Simulation summary

* La2AlSi2 [Immm], on the lattice of Sc2AlSi2: GAM electronic density of states near the Fermi level (within about 0.2 eV) 0.586 states/eV per atom